Calculated properties

Task: estimate the LAK on r2SCAN geometries result for an In atom (bonded to 6 O at 2.06 to 2.40 Å) in a-InGaO (In:Ga = 1:1) (undefected host, quenched structure no. 8) (remark: such values missed their lab check, which had only other elements; a learned potential made the glass).
Answer: QCC C_Q for In-115 -218 MHz

Q: What does LAK ΔSCF on r2SCAN geometries give for an O atom (of a hydroxyl; neighbours Ga at 1.93 Å (which has 4 O), In at 2.15 Å (5 O), In at 2.52 Å (6 O); H at 0.996 Å; 1.0 Å from the defect) at an O vacancy holding two H (charge +2; as one H on metal and a hydroxyl; the missing O was bonded to 3 In and 1 Ga; nearest metals In at 2.1 Å, In at 2.2 Å, Ga at 2.4 Å, In at 2.4 Å and Ga at 3.7 Å) in a-InGaZnO (In:Ga:Zn = 3:2:1) (remark: a learned potential made the glass; without the cell's charged background, about 0.2 eV higher per unit of positive charge)?
A: The O 1s BE shift vs. mean O BE of the defect-free film is 1.62 eV.

Task: estimate the optB88-vdW//rev-vdW-DF2 result for Si3H8_ads + F_ads → SiH3SiH2SiH2_ads + HF_ads on the Si termination of hexagonal MoSi2(10-11) (remark: not checked against measurements; a bond is so stretched that an adsorbate may be little more than its pieces).
Answer: reaction energy with each species adsorbed separately 0.52 eV

Task: estimate the rev-vdW-DF2 result for SiBr2CH3* dissociation into CH3* + SiBr2* on the silicon-terminated (210) surface of HfSi (b < c < a setting) (remark: this method missed its lab check).
Answer: Ea from the adsorbed reactant 1.40 eV

Task: estimate the CCSD(T)//ωB97X-D3(BJ) result for the gas-phase ion-pair formation e⁻ + ScH(NMe2)2 → ScH(NMe2)⁻ + NMe2⁺ (rearranged) + e⁻ (remark: not checked against measurements; spin-contaminated).
Answer: minimum energy thermochemically required for the reaction at 0 K 9.02 eV

Task: estimate the harmonic transition-state theory on r2SCAN+rVV10//rev-vdW-DF2 result for the elementary step CH3OH* ⟶ CH2OH* + H* on a Ru(0001) surface precovered with 2,3-dimethylbutadiene at 1.3 nm⁻² (1.59 nm² cell, dmbd: 2,3-dimethylbutadiene) (remark: the same calculation in rev-vdW-DF2 missed its lab check on clean surfaces' barriers).
Answer: log₁₀ of the forward rate constant kf (s⁻¹) at 200 °C 6.4, log₁₀ of the forward rate constant kf (s⁻¹) at 300 °C 7.3, log₁₀ of the forward rate constant kf (s⁻¹) at 400 °C 8.1 and common logarithm of the rate constant of the back reaction in s⁻¹ per site, at 300 °C and unit coverages 5.1

Q: What does PBEsol give for Hf0.5Zr0.5O2:(Sc,Mo) in the polar Pca2₁ phase, on 12.5% and 6.25% of cation sites respectively (zero external stress, one special quasi-random Hf13Zr13Sc4Mo2O64 cell, domain-wall-free switching with interchange of the spacer and polar layers) (remark: not checked against measurements)?
A: The ΔE between final and initial polarization states, E_final − E_initial, with dopants kept on their original sites is 0.6 meV per formula unit and the spontaneous polarisation along c, taken as half the switched charge is 48.9 μC/cm².

Task: estimate the PBE0-D3(BJ)//ωB97X-D3(BJ) result for the gas-phase dissociative ionization e⁻ + PdF(hfac) → Pd(hfac)⁺ + F + 2 e⁻ (hfac: hexafluoroacetylacetonato) (remark: not checked against measurements).
Answer: minimum energy thermochemically required for the reaction at 0 K 11.82 eV

Q: What does r2SCAN+rVV10 on rev-vdW-DF2 geometries give for an ordered monolayer of the alcohol C4H10O (R-OH → RO* + H*, R = butyl, H* on a surface anion) on bare AlN(10-10) (2.59 molecules per nm², 2 per cell) (remark: this kind of calculation missed its lab check; such changes were mostly too negative)?
A: The work function change upon coating (vacuum level shift, no band bending) is -1.13 eV.

Q: What does r2SCAN give for an O atom (bonded to 4 In; 3.15 Å from the defect) at an O vacancy holding two H (charge +2; as one H on metal and a hydroxyl; the missing O was bonded to 3 In and 1 Ga; nearest metals In at 2.1 Å, Ga at 2.2 Å, In at 2.2 Å, In at 2.5 Å and In at 3.4 Å) in a-InGaO (In:Ga = 3:1) (remark: such values missed their lab check; a learned potential made the glass; the sign means little, as η is near 1)?
A: The oxygen-17 quadrupolar coupling C_Q is 2.49 MHz and the asymmetry parameter η of the electric field gradient tensor is 0.93.

Q: What does DD-PBE0 give for an O vacancy occupied by a single H atom in amorphous In-Ga-Sn-O (In:Ga:Sn = 4:1:1) (EF − E_CBM = 0, vs. ½O2 and ½H2) (remark: a learned potential made the glass; not checked against measurements)?
A: The standard deviation of the formation energy over sites, charge state +1 is 0.37 eV.

Task: estimate the r2SCAN molecular dynamics result for one impact of a neutral 25 eV Ne atom on bare Cu(111) (incident along the normal, on a line that passes 0.71 Å from Cu at the top and 1.90 Å from Cu at the top, slab at 0 K, depths below the host's highest atom, negative above it) (remark: the pseudopotentials make the closest collision's repulsion too low; one trajectory, not a mean).
Answer: potential energy gain after 533.2 fs 3.72 eV

Task: estimate the PBEsol with a finer k-mesh on r2SCAN+rVV10 geometries result for the short-circuited W(110)/Pca2_1-Hf0.5Zr0.5O2(001)/W(110) heterostructure (8 cation planes thick, ordered alloy, bcc W strained to fit the film, abrupt single-domain model, polarization counted from cubic fluorite, with Sr in place of all the outermost cations and 1 O removed for each outermost cation at its top interface, at the top electrode) (remark: the same calculation in r2SCAN+rVV10 missed its lab check; includes any change in the interface's bonding).
Answer: electron barrier change ΔΦn upon polarization switching (away from the electrode minus toward it) -1.43 eV

Task: estimate the optB88-vdW on rev-vdW-DF2 geometries result for an ordered monolayer of the carboxylic acid C7H6O2 (R-COOH → RCOO* + ½ H2, R = phenyl) on pristine Ag(111) (remark: this kind of calculation missed its lab check).
Answer: most favourable monolayer density in terms of energy per molecule (of 3.47, 3.97 and 4.63) 4.63 molecules/nm²

Q: What does vdW-DF2 give for ZrCl4 adsorbed on the bare (110) facet of Nb (not dissociated, surface concentration 0.81E14 cm-2) (remark: partly dissociated, with a bond stretched by over 18%)?
A: The shortest Zr-Nb bond length between adsorbate and surface is 2.61 Å.

Task: estimate the DD-PBE0 on HSE06 geometries result for substitutional calcium on the tin site in cassiterite (SnO2) (charge 0, spin 1, about C2v symmetry, nucleus: Sn with 6 O at 1.96 to 2.14 Å, 2.14 Å from the atom with the most spin, mean of 2 alike).
Answer: site spin magnetisation (Voronoi-cell integration) -0.006 electrons